Relaxed structures from a DFT study of these cases:
- B on Si's site with added H near the interface of Si3N4 on Si(001)
- B on Si's site near the interface of Si3N4 on Si(001)

They can include metastable forms and reference structures, such as a clean host or a free molecule. Learned potentials proposed many of the starting structures, and made any amorphous part.

A periodic cell (BH18N72Si162, net moment 1 μB), relaxed in r2SCAN:
253
Lattice="11.5491 0 0 0 11.5491 0 0.5542 0.4135 28.1478" pbc="T T T"
N 6.857 3.532 0.034
Si 6.584 8.95 0.039
N 11.404 5.04 0.09
N 6.577 10.638 0.131
H 0.088 6.01 0.271
N 4.036 3.963 0.458
N 4.163 0.225 0.563
Si 9.727 0.454 0.807
Si 9.75 8.463 0.95
Si 9.931 4.545 0.98
Si 2.477 3.482 1.141
Si 5.635 3.804 1.217
Si 2.553 11.529 1.229
Si 2.812 7.723 1.33
Si 5.647 11.411 1.411
Si 5.216 7.83 1.541
Si 9.965 2.358 2.234
Si 2.111 5.665 2.355
Si 9.766 6.376 2.38
Si 5.876 5.803 2.522
Si 9.636 10.186 2.483
Si 5.98 1.913 2.581
Si 2.154 9.64 2.571
Si 2.256 1.811 2.696
Si 5.707 9.67 2.931
Si 8.022 2.143 3.738
Si 0.165 6.029 3.726
Si 0.191 2.126 3.809
Si 7.867 6.03 3.785
Si 0.091 9.861 3.784
Si 3.949 5.756 3.895
Si 7.819 9.824 3.954
Si 4.125 1.91 4.056
Si 3.826 9.716 4.221
Si 0.15 4.077 5.147
Si 7.906 4.052 5.139
Si 0.143 0.198 5.219
Si 7.873 0.242 5.239
Si 0.141 7.901 5.167
Si 4.008 3.902 5.301
Si 3.921 7.681 5.326
Si 7.83 7.864 5.257
Si 3.977 0.1 5.499
Si 9.78 0.145 6.63
Si 2.036 3.994 6.591
Si 5.972 3.993 6.56
Si 9.789 4.013 6.566
Si 1.997 7.814 6.635
Si 5.898 7.805 6.611
Si 9.777 7.826 6.585
Si 1.991 0.167 6.713
Si 5.98 0.151 6.696
Si 2.007 2.112 8.019
Si 5.919 2.115 7.989
Si 9.759 2.094 7.982
Si 2.019 5.896 7.984
Si 5.907 5.883 7.959
Si 9.763 5.913 7.978
Si 2.037 9.73 8.002
Si 5.926 9.719 7.991
Si 9.762 9.733 7.99
Si 3.971 2.101 9.342
Si 3.968 5.914 9.319
Si 7.803 5.881 9.325
Si 3.983 9.726 9.344
Si 7.815 2.092 9.36
Si 11.661 2.096 9.395
Si 11.677 5.889 9.367
Si 7.822 9.691 9.372
Si 11.683 9.699 9.38
Si 3.969 4.026 10.717
Si 7.745 7.746 10.743
Si 3.965 7.798 10.745
Si 3.971 11.673 10.653
Si 7.741 11.672 10.658
Si 11.687 11.661 10.677
Si 7.825 4.012 10.756
Si 11.693 4.017 10.778
Si 11.684 7.773 10.779
Si 9.699 11.666 11.916
Si 9.686 7.681 12.041
Si 2.081 11.667 12.038
Si 2.092 4.034 12.143
Si 5.869 4.016 12.105
Si 9.767 4.026 12.114
Si 5.823 11.622 12.089
Si 2.078 7.777 12.178
Si 5.828 7.794 12.2
Si 9.47 9.697 13.143
Si 9.793 2.008 13.287
Si 2.155 2.045 13.386
Si 5.844 2.044 13.374
Si 1.945 9.768 13.443
Si 5.856 5.857 13.616
Si 9.779 5.886 13.606
Si 5.661 9.737 13.563
Si 2.149 5.884 13.66
Si 11.341 9.722 14.407
Si 7.846 1.981 14.55
Si 11.74 1.976 14.606
Si 7.725 9.7 14.691
Si 4.007 2.098 14.864
Si 7.81 5.807 14.951
Si 11.754 5.921 15.006
Si 4.039 5.856 15.207
Si 3.533 9.821 15.253
Si 11.424 11.555 15.822
Si 7.806 11.685 15.94
Si 7.913 3.704 16.094
Si 11.763 3.757 16.11
Si 11.677 8.123 16.077
Si 7.825 7.841 16.151
Si 3.873 0.359 16.416
Si 4.055 3.767 16.579
Si 4.059 7.874 16.602
Si 1.493 10.105 16.703
Si 9.663 0.623 17.292
Si 9.852 3.122 17.298
H 9.556 9.782 17.259
Si 9.743 8.29 17.355
Si 6.022 11.698 17.444
Si 6.097 8.496 17.57
Si 6.236 3.201 17.668
Si 1.911 3.363 17.719
B 2.372 0.594 17.89
N 3.38 7.483 18.207
N 6.164 10.134 18.227
H 0.654 7.581 18.298
N 1.916 10.823 18.258
N 6.348 1.545 18.491
N 1.784 1.752 18.532
N 9.878 4.014 18.868
N 1.41 4.586 18.892
N 6.035 7.412 18.933
N 6.733 4.321 18.952
H 6.895 10.148 18.951
Si 1.896 7.63 19.064
H 6.884 6.994 19.289
N 4.16 5.137 19.418
Si 4.511 6.842 19.418
Si 10.004 11.137 19.418
N 11.216 9.855 19.572
Si 8.306 4.074 19.669
Si 11.417 4.327 19.732
Si 9.884 8.708 19.668
Si 1.312 10.311 19.791
Si 0.836 1.442 20.059
N 8.809 10.088 20.14
N 10.729 0.918 20.156
Si 6.487 1.708 20.238
Si 5.466 4.316 20.2
Si 2.554 5.057 20.151
N 2.202 8.972 20.159
H 10.091 1.702 20.251
N 1.889 6.601 20.433
N 7.903 2.629 20.622
N 0.541 2.994 20.631
N 5.176 2.736 20.716
H 4.003 10.266 20.923
N 1.602 11.633 20.888
N 9.29 7.768 21.004
H 6.165 8.743 21.011
N 8.463 5.063 21.085
N 4.281 7.224 21.174
N 11.048 5.152 21.253
Si 2.702 7.869 21.345
N 6.064 0.604 21.532
Si 8.375 9.241 21.613
N 5.825 5.118 21.695
H 6.582 5.791 21.682
Si 9.652 6.176 21.69
N 6.653 9.266 21.737
N 3.049 4.539 21.758
N 4.035 10.491 21.919
Si 11.298 3.547 22.021
Si 8.357 3.609 21.995
Si 4.952 1.84 22.17
Si 4.325 5.772 22.197
N 3.232 1.676 22.345
Si 5.748 10.622 22.305
Si 2.706 11.579 22.254
N 9.848 2.823 22.383
H 11.547 8.868 22.506
Si 2.545 3.211 22.778
H 11.056 11.606 22.798
N 2.383 8.203 22.933
N 11.3 8.005 22.977
N 0.871 3.098 23.189
N 8.988 9.558 23.242
N 9.338 6.419 23.431
N 8.03 3.82 23.703
N 5.485 2.062 23.831
Si 1.139 7.491 23.811
Si 9.839 8.095 23.828
N 2.147 10.925 23.806
N 10.925 11.54 23.808
N 8.268 0.972 23.866
Si 9.159 2.438 23.899
N 4.246 6.021 23.905
N 1.402 5.857 24.033
N 6.101 10.854 24.013
H 4.453 7.945 24.197
Si 2.699 9.309 24.212
Si 9.262 11.101 24.186
N 3.133 3.601 24.324
Si 6.632 0.911 24.459
Si 8.422 5.331 24.485
H 0.628 5.365 24.473
N 4.318 8.861 24.619
Si 2.852 5.267 24.726
Si 12.034 2.8 24.811
Si 0.833 11.586 24.771
N 7.076 6.315 24.885
Si 5.517 5.68 25.01
N 10.333 2.539 25.062
Si 4.487 2.836 25.055
N 1.435 8.49 25.212
Si 5.571 9.787 25.267
N 1.323 1.536 25.521
N 10.138 8.418 25.54
N 5.254 4.179 25.783
N 11.98 4.151 25.862
N 8.842 10.853 25.862
N 9.13 4.88 26.022
N 11.931 10.739 26.134
N 6.604 1.025 26.202
Si 10.353 3.746 26.244
Si 11.714 9.058 26.216
N 3.947 1.766 26.303
N 7.011 8.852 26.276
Si 8.853 9.237 26.349
Si 6.799 7.091 26.444
N 2.829 5.382 26.47
N 4.761 10.596 26.502
N 5.214 6.556 26.562
Si 2.326 1.749 26.932
Si 8.024 0.397 27.043
Si 5.049 0.653 26.988
H 4.035 10.064 26.962
Si 1.433 4.615 27.143
Si 4.456 5.099 27.064
H 10.355 3.261 27.623
Si 8.59 5.076 27.687
N 7.81 6.584 27.693
Si 12.021 11.085 27.815
N 9.056 1.341 27.907
N 2.067 3.215 27.92
H 2.986 8.309 28.045
N 11.636 9.248 27.996
N 2.053 11.91 27.98
H 7.752 2.978 28.13
H 8.411 7.307 28.078
N 8.87 9.002 28.055

A periodic cell (BH18N72Si162, charge -1), relaxed in r2SCAN:
253
Lattice="11.5491 0 0 0 11.5491 0 0.5542 0.4135 28.1478" pbc="T T T"
N 6.862 3.532 0.031
Si 6.589 8.949 0.038
N 11.407 5.039 0.087
N 6.581 10.636 0.128
H 0.099 6.005 0.279
N 4.042 3.96 0.455
N 4.169 0.225 0.56
Si 9.731 0.453 0.808
Si 9.754 8.462 0.95
Si 9.934 4.545 0.98
Si 2.483 3.482 1.14
Si 5.641 3.803 1.216
Si 2.559 11.528 1.228
Si 2.821 7.723 1.329
Si 5.653 11.411 1.41
Si 5.224 7.83 1.541
Si 9.971 2.356 2.234
Si 2.12 5.665 2.353
Si 9.773 6.376 2.379
Si 5.884 5.802 2.522
Si 9.643 10.185 2.483
Si 5.987 1.912 2.58
Si 2.163 9.639 2.571
Si 2.264 1.809 2.693
Si 5.715 9.671 2.931
Si 8.029 2.142 3.739
Si 0.175 6.03 3.724
Si 0.201 2.124 3.805
Si 7.875 6.029 3.786
Si 0.1 9.861 3.784
Si 3.957 5.756 3.896
Si 7.827 9.824 3.956
Si 4.132 1.908 4.055
Si 3.835 9.715 4.222
Si 0.166 4.075 5.139
Si 7.917 4.051 5.139
Si 0.154 0.197 5.219
Si 7.881 0.242 5.242
Si 0.151 7.9 5.168
Si 4.018 3.901 5.301
Si 3.931 7.68 5.33
Si 7.839 7.863 5.26
Si 3.986 0.1 5.5
Si 9.791 0.144 6.63
Si 2.047 3.993 6.592
Si 5.983 3.992 6.559
Si 9.81 4.01 6.556
Si 2.007 7.813 6.638
Si 5.908 7.804 6.616
Si 9.789 7.824 6.586
Si 2.001 0.166 6.715
Si 5.989 0.151 6.7
Si 2.02 2.112 8.023
Si 5.931 2.117 7.991
Si 9.776 2.097 7.976
Si 2.033 5.894 7.988
Si 5.921 5.878 7.96
Si 9.783 5.903 7.97
Si 2.05 9.73 8.007
Si 5.937 9.719 7.996
Si 9.774 9.732 7.991
Si 3.983 2.097 9.347
Si 3.982 5.914 9.324
Si 7.827 5.867 9.312
Si 7.835 2.091 9.353
Si 11.672 2.096 9.399
Si 11.69 5.89 9.372
Si 3.994 9.726 9.351
Si 7.839 9.688 9.373
Si 11.696 9.701 9.384
Si 3.974 4.024 10.722
Si 7.767 7.726 10.724
Si 3.995 11.673 10.663
Si 7.756 11.679 10.651
Si 11.702 11.662 10.684
Si 7.835 4.005 10.755
Si 11.701 4.018 10.784
Si 3.993 7.796 10.751
Si 11.704 7.775 10.786
Si 9.709 11.662 11.917
Si 9.698 7.684 12.037
Si 2.1 11.663 12.043
Si 5.876 4.007 12.107
Si 9.772 4.023 12.121
Si 5.856 11.585 12.089
Si 2.096 4.035 12.155
Si 2.102 7.788 12.183
Si 5.874 7.81 12.182
Si 9.474 9.695 13.15
Si 9.803 2.002 13.294
Si 2.157 2.041 13.396
Si 5.849 2.024 13.363
Si 1.95 9.773 13.457
Si 5.86 5.867 13.597
Si 9.784 5.89 13.607
Si 5.617 9.714 13.561
Si 2.15 5.894 13.668
Si 11.34 9.723 14.407
Si 7.846 1.978 14.548
Si 11.742 1.954 14.626
Si 7.7 9.699 14.646
Si 4.016 2.09 14.867
Si 7.804 5.814 14.943
Si 11.75 5.935 15.019
Si 4.048 5.881 15.202
Si 3.366 9.844 15.362
Si 11.387 11.54 15.852
Si 7.777 11.672 15.925
Si 7.91 3.71 16.086
Si 11.76 3.756 16.108
Si 7.788 7.856 16.132
Si 11.646 8.136 16.104
Si 3.861 0.359 16.425
Si 4.054 3.776 16.561
Si 4.024 7.897 16.602
Si 1.439 10.098 16.733
Si 9.616 0.623 17.286
Si 9.843 3.119 17.292
Si 9.698 8.287 17.346
H 9.525 9.783 17.271
Si 6.001 11.704 17.431
Si 6.063 8.508 17.552
Si 6.23 3.203 17.658
Si 1.911 3.366 17.716
B 2.371 0.599 17.904
N 3.353 7.478 18.215
N 6.146 10.141 18.225
H 0.613 7.555 18.336
N 1.896 10.842 18.284
N 6.345 1.549 18.488
N 1.789 1.764 18.545
N 9.873 4.014 18.869
N 1.406 4.589 18.894
N 6.017 7.421 18.922
H 6.897 10.152 18.927
N 6.73 4.323 18.951
Si 1.87 7.624 19.073
H 6.868 6.989 19.253
N 4.155 5.138 19.424
Si 4.496 6.846 19.409
Si 9.988 11.14 19.404
N 11.197 9.856 19.577
Si 8.302 4.075 19.665
Si 11.413 4.327 19.728
Si 9.867 8.708 19.657
Si 1.292 10.317 19.799
N 10.723 0.922 20.139
Si 0.831 1.443 20.053
N 8.795 10.091 20.142
Si 6.484 1.709 20.229
H 10.088 1.711 20.21
Si 5.463 4.319 20.195
Si 2.549 5.056 20.151
N 2.172 8.97 20.173
N 1.883 6.596 20.448
N 7.899 2.631 20.623
N 0.535 2.994 20.633
N 5.175 2.739 20.717
H 3.993 10.261 20.925
N 1.583 11.636 20.908
N 9.286 7.771 21.009
H 6.168 8.749 21.001
N 8.458 5.064 21.085
N 4.276 7.227 21.174
N 11.042 5.153 21.253
Si 2.695 7.867 21.346
N 6.061 0.606 21.53
Si 8.371 9.243 21.609
N 5.824 5.119 21.695
H 6.575 5.798 21.673
Si 9.647 6.178 21.685
N 6.648 9.263 21.741
N 3.047 4.538 21.761
N 4.03 10.492 21.919
Si 11.295 3.549 22.018
Si 8.353 3.61 21.992
Si 4.952 1.841 22.166
Si 4.322 5.774 22.191
N 3.232 1.676 22.349
Si 5.744 10.623 22.299
Si 2.7 11.581 22.253
N 9.845 2.825 22.385
H 11.547 8.859 22.488
Si 2.543 3.212 22.776
H 11.06 11.605 22.798
N 2.386 8.202 22.938
N 11.302 8.007 22.98
N 0.869 3.1 23.189
N 8.985 9.559 23.243
N 9.338 6.42 23.43
N 8.028 3.821 23.704
N 5.485 2.063 23.83
Si 1.14 7.493 23.813
Si 9.838 8.097 23.823
N 2.149 10.925 23.811
N 10.926 11.539 23.807
N 8.268 0.972 23.867
Si 9.157 2.44 23.897
N 4.246 6.02 23.904
N 1.402 5.858 24.037
N 6.099 10.855 24.01
H 4.455 7.946 24.194
Si 2.7 9.309 24.213
Si 9.262 11.101 24.183
N 3.131 3.599 24.325
Si 6.632 0.911 24.455
Si 8.423 5.332 24.481
H 0.626 5.365 24.472
N 4.319 8.859 24.623
Si 2.853 5.266 24.724
Si 12.034 2.799 24.81
Si 0.833 11.585 24.771
N 7.077 6.314 24.884
Si 5.517 5.679 25.006
N 10.332 2.538 25.061
Si 4.487 2.835 25.052
N 1.437 8.489 25.215
Si 5.572 9.788 25.264
N 1.322 1.535 25.522
N 10.139 8.417 25.538
N 5.255 4.178 25.78
N 11.982 4.148 25.864
N 8.844 10.853 25.86
N 9.133 4.881 26.02
N 11.929 10.74 26.134
N 6.606 1.025 26.2
Si 10.354 3.746 26.242
Si 11.715 9.057 26.215
N 3.949 1.765 26.301
N 7.013 8.851 26.275
Si 8.856 9.237 26.346
Si 6.801 7.09 26.442
N 2.832 5.381 26.47
N 4.765 10.596 26.501
N 5.216 6.554 26.561
Si 2.328 1.748 26.931
Si 8.027 0.396 27.04
Si 5.053 0.653 26.986
H 4.04 10.063 26.962
Si 1.437 4.613 27.142
Si 4.459 5.098 27.062
H 10.353 3.261 27.622
Si 8.594 5.077 27.685
N 7.813 6.584 27.691
Si 12.024 11.084 27.816
N 9.059 1.339 27.906
N 2.071 3.213 27.919
H 2.996 8.31 28.044
N 11.639 9.247 27.995
N 2.057 11.907 27.979
H 7.758 2.978 28.128
H 8.412 7.308 28.077
N 8.874 9.001 28.053

A periodic cell (BH18N72Si162, charge -1), relaxed in r2SCAN:
253
Lattice="11.5491 0 0 0 11.5491 0 0.5542 0.4135 28.1478" pbc="T T T"
N 6.862 3.53 0.024
Si 6.564 8.947 0.029
N 11.403 5.026 0.083
N 6.56 10.635 0.115
H 0.11 5.99 0.264
N 4.038 3.938 0.455
N 4.159 0.222 0.563
Si 9.716 0.456 0.793
Si 9.923 4.557 0.969
Si 9.72 8.468 0.96
Si 2.48 3.463 1.136
Si 5.64 3.8 1.208
Si 2.551 11.521 1.23
Si 2.817 7.727 1.328
Si 5.648 11.413 1.403
Si 5.214 7.835 1.54
Si 9.966 2.368 2.215
Si 2.126 5.666 2.345
Si 9.77 6.388 2.37
Si 5.885 5.809 2.507
Si 9.633 10.202 2.479
Si 5.99 1.918 2.574
Si 2.166 9.641 2.577
Si 2.267 1.809 2.7
Si 5.718 9.679 2.925
Si 8.034 2.164 3.727
Si 0.183 6.056 3.703
Si 0.2 2.15 3.79
Si 7.874 6.051 3.772
Si 0.099 9.883 3.77
Si 3.967 5.773 3.89
Si 7.826 9.849 3.953
Si 4.145 1.933 4.056
Si 3.844 9.736 4.222
Si 0.179 4.11 5.117
Si 7.928 4.081 5.122
Si 0.165 7.925 5.149
Si 0.163 0.225 5.199
Si 7.892 0.27 5.23
Si 7.851 7.886 5.246
Si 4.046 3.93 5.308
Si 3.95 7.701 5.325
Si 4.004 0.124 5.497
Si 9.824 4.063 6.528
Si 9.806 0.182 6.609
Si 2.061 4.034 6.572
Si 6.019 4.035 6.572
Si 2.02 7.847 6.621
Si 5.931 7.837 6.611
Si 9.806 7.859 6.564
Si 2.011 0.203 6.695
Si 6.011 0.187 6.693
Si 9.808 2.154 7.929
Si 5.976 2.149 7.992
Si 2.036 2.155 7.995
Si 2.051 5.934 7.974
Si 5.969 5.933 7.979
Si 9.806 5.952 7.957
Si 2.065 9.768 7.984
Si 5.97 9.756 7.986
Si 9.803 9.77 7.963
Si 4.005 2.157 9.306
Si 7.907 2.154 9.333
Si 4.006 5.958 9.303
Si 7.884 5.95 9.348
Si 4.016 9.776 9.317
Si 11.684 2.153 9.361
Si 11.707 5.936 9.357
Si 7.882 9.74 9.355
Si 11.714 9.747 9.364
Si 4.012 0.188 10.607
Si 7.889 0.185 10.617
Si 11.715 0.177 10.639
Si 3.994 4.07 10.698
Si 4.011 7.85 10.715
Si 7.878 4.06 10.751
Si 11.713 4.062 10.761
Si 7.869 7.83 10.775
Si 11.724 7.824 10.767
Si 5.946 0.225 11.933
Si 2.101 0.206 11.974
Si 9.797 11.672 11.979
Si 2.108 4.078 12.117
Si 5.902 4.076 12.075
Si 9.804 4.06 12.126
Si 2.118 7.841 12.142
Si 5.904 7.845 12.132
Si 9.801 7.798 12.143
Si 9.825 2.04 13.304
Si 5.863 2.11 13.344
Si 5.946 9.893 13.313
Si 2.142 2.102 13.375
Si 9.808 9.779 13.392
Si 2.075 9.863 13.357
Si 2.139 5.935 13.616
Si 5.87 5.917 13.581
Si 9.81 5.92 13.617
Si 7.851 2.008 14.534
Si 11.746 1.968 14.645
Si 4.024 10.093 14.632
Si 7.853 9.758 14.686
Si 4.006 2.13 14.834
Si 11.722 9.832 14.76
Si 7.808 5.848 14.931
Si 11.772 5.925 15.015
Si 4.016 5.933 15.141
Si 4.106 8.25 15.976
Si 7.823 11.727 15.951
Si 7.877 3.736 16.075
Si 11.741 3.771 16.102
Si 7.767 7.878 16.147
Si 11.821 11.725 16.169
Si 3.797 0.289 16.285
Si 11.856 8.002 16.251
Si 3.99 3.774 16.572
H 9.607 9.791 17.133
Si 9.718 0.658 17.26
Si 9.81 3.135 17.271
Si 9.746 8.302 17.298
Si 2.365 8.792 17.405
Si 5.943 11.711 17.377
Si 5.901 8.547 17.463
B 1.94 11.762 17.508
Si 6.173 3.216 17.632
Si 1.819 3.194 17.732
N 6.058 10.145 18.182
N 2.092 10.36 18.237
N 1.622 1.531 18.442
N 6.268 1.556 18.45
N 2.794 7.493 18.53
N 5.674 7.391 18.744
H 6.387 6.667 18.779
N 9.819 3.991 18.86
N 6.664 4.341 18.932
N 1.366 4.473 18.919
H 11.598 7.18 18.867
H 6.823 10.123 18.868
N 4.036 5.123 19.421
Si 4.187 6.859 19.392
N 11.131 9.887 19.437
Si 9.923 11.152 19.382
Si 1.369 7.36 19.5
Si 9.83 8.711 19.604
Si 8.242 4.064 19.652
Si 11.353 4.229 19.736
Si 1.253 10.177 19.76
Si 0.788 1.341 20.009
N 8.744 10.067 20.11
N 10.666 0.851 20.23
Si 6.42 1.693 20.198
Si 5.385 4.318 20.172
Si 2.484 4.898 20.227
H 10.052 1.644 20.378
N 1.636 8.751 20.524
N 7.834 2.618 20.599
N 0.505 2.898 20.634
N 5.119 2.723 20.697
N 1.753 6.342 20.771
N 1.581 11.533 20.823
H 3.999 10.246 20.866
N 9.307 7.755 20.981
H 6.14 8.687 21.005
N 8.407 5.044 21.073
N 4.159 7.188 21.176
N 10.97 5.054 21.252
N 5.998 0.569 21.493
Si 2.576 7.735 21.501
H 6.519 5.819 21.591
Si 8.354 9.212 21.583
N 5.79 5.119 21.655
Si 9.614 6.141 21.664
N 6.626 9.219 21.728
N 3.091 4.389 21.794
N 3.994 10.401 21.876
Si 11.258 3.468 22.017
Si 8.309 3.584 21.976
Si 4.894 1.803 22.14
Si 4.287 5.717 22.192
Si 2.654 11.48 22.213
Si 5.706 10.577 22.272
N 3.182 1.581 22.352
N 9.791 2.771 22.371
H 11.594 8.751 22.45
Si 2.511 3.113 22.81
H 11.034 11.565 22.789
N 11.312 7.974 23.037
N 2.412 8.083 23.094
N 0.828 3.039 23.201
N 8.966 9.534 23.223
N 9.301 6.408 23.406
N 7.997 3.803 23.693
N 8.229 0.94 23.85
N 5.448 2.034 23.806
Si 9.822 8.08 23.813
N 2.109 10.844 23.802
N 10.899 11.518 23.8
Si 9.112 2.411 23.888
N 4.222 5.95 23.904
Si 1.11 7.433 23.915
N 6.057 10.823 23.989
N 1.363 5.791 24.076
H 4.441 7.923 24.224
Si 9.235 11.075 24.164
Si 2.674 9.251 24.295
Si 6.593 0.881 24.43
N 3.086 3.53 24.357
H 0.595 5.272 24.488
Si 8.397 5.32 24.461
Si 2.829 5.203 24.729
N 4.306 8.82 24.68
Si 11.991 2.744 24.822
Si 0.807 11.538 24.762
N 7.048 6.296 24.874
Si 5.498 5.638 25.002
N 10.284 2.507 25.06
Si 4.469 2.795 25.052
N 1.413 8.433 25.313
Si 5.56 9.77 25.269
N 1.296 1.486 25.525
N 10.104 8.392 25.543
N 5.241 4.137 25.779
N 8.818 10.834 25.846
N 11.95 4.083 25.889
N 9.115 4.878 26.001
N 11.896 10.713 26.137
N 6.583 1.004 26.178
Si 10.311 3.719 26.236
Si 11.671 9.034 26.248
N 3.929 1.731 26.303
N 6.989 8.836 26.273
Si 8.827 9.221 26.342
Si 6.774 7.071 26.43
N 2.817 5.336 26.473
N 4.756 10.576 26.511
N 5.197 6.517 26.558
Si 2.31 1.716 26.928
Si 5.041 0.633 26.988
H 4.037 10.038 26.974
Si 8.007 11.934 27.02
Si 1.419 4.575 27.146
Si 4.445 5.061 27.057
H 10.266 3.255 27.621
Si 8.586 5.08 27.668
N 7.794 6.58 27.679
Si 12.002 11.074 27.815
N 9.038 1.324 27.894
N 2.06 3.182 27.928
H 2.987 8.324 28.046
N 11.608 9.245 28.019
N 2.042 11.883 27.987
H 7.755 2.975 28.117
H 8.388 7.309 28.062
N 8.847 8.998 28.054
